19H-SiC (P3m1), +3% uniaxial strain along [0001] by HSE06@PBE → computed band gap 2.79 eV; vs experiment: unstrained SiC (4H, P63mc): band gap 3.26 eV (300 K)
ordered InTe0.25Se0.5S0.25 (P3m1) by DFT-LDA (remark: doubtful: the gap is so narrow that the bands may be crossed or inverted) → computed band gap 0.06 eV